Computed values

## In4Se3S (R3m), +1% axial strain in the [11-20] direction
MACE-MPA-0+D3(BJ) (machine-learned potential) results
remark: without LO-TO splitting
top zone-centre optical mode: 264 cm-1